Simulation summary

Calculations on the (110) face of half-Heusler HoAuPb (4.8 Å film) with r2SCAN yield a net moment of 1.28 μB per atom.